Simulation summary

DFT (r2SCAN) run on Ni7Ag [Fm-3m], using the Pd7Ag cell parameters finished: nearest-neighbor distance averaged over all atoms = 2.779 angstrom, ⟨d⟩ from the Ni site to its 12 NNs = 2.779 angstrom
DFT (r2SCAN) run on GeSi5C6 [P3m1], using the SnSi5C6 cell parameters finished: nearest-neighbor distance averaged over all atoms = 1.932 angstrom, ⟨d⟩ from the Ge site to its 4 NNs = 1.980 angstrom
hybrid DFT (HSE06) run on Zn2GeSiSb3P [P1], using the Zn2GeSiSb3As cell parameters finished: nearest-neighbor distance averaged over all atoms = 2.460 angstrom, ⟨d⟩ from the P site to its 4 NNs = 2.390 angstrom
DFT (r2SCAN) run on CaCdCu4O6 [Pmm2], -3% biaxial strain parallel to (100) (remark: doubtful: two programs disagree under PBEsol) finished: nearest-neighbor distance averaged over all atoms = 1.922 angstrom, shortest Cu–neighbor distance in the first coordination shell = 1.851 angstrom
r2SCAN+rVV10 run on As2S2Te [R3m], using the Sb2S2Te cell parameters finished: nearest-neighbor distance averaged over all atoms = 2.731 angstrom, ⟨d⟩ from the As site to its 6 NNs = 2.761 angstrom
hybrid DFT (HSE06) run on LiFe2IO6 [R3], using the LiNi2IO6 cell parameters finished: nearest-neighbor distance averaged over all atoms = 1.930 angstrom, ⟨d⟩ from the Fe site to its 6 NNs = 2.001 angstrom
DFT (r2SCAN) run on B3P2Bi [P3m1], using the B3P2Sb cell parameters finished: nearest-neighbor distance averaged over all atoms = 1.998 angstrom, ⟨d⟩ from the Bi site to its 4 NNs = 2.220 angstrom
DFT (r2SCAN) run on Sn6STe5 [P-3m1], on the lattice of Pb6STe5 finished: nearest-neighbor distance averaged over all atoms = 3.203 angstrom, ⟨d⟩ from the Sn site to its 6 NNs = 3.222 angstrom
DFT (r2SCAN) run on wurtzite BeO [P63mc], +5.4% shear strain between [0001] and [1-100] finished: nearest-neighbor distance averaged over all atoms = 1.632 angstrom, shortest Be–neighbor distance in the first coordination shell = 1.629 angstrom, longest Be–neighbour distance in the first coordination sphere = 1.667 angstrom
DFT (r2SCAN) run on B3 magnesium selenide, strained +2.4% in shear between [001] and [110] finished: nearest-neighbor distance averaged over all atoms = 2.565 angstrom, shortest Se–neighbor distance in the first coordination shell = 2.565 angstrom, longest Se–neighbour distance in the first coordination sphere = 2.579 angstrom
DFT-PBEsol run on Sc3CPb [Pm-3m], on the lattice of Sc3BPb finished: nearest-neighbor distance averaged over all atoms = 2.507 angstrom, ⟨d⟩ from the C site to its 6 NNs = 2.315 angstrom
DFT-PBEsol run on IrAl2 [Immm], using the NiAl2 cell parameters finished: nearest-neighbor distance averaged over all atoms = 2.574 angstrom, ⟨d⟩ from the Ir site to its 10 NNs = 2.597 angstrom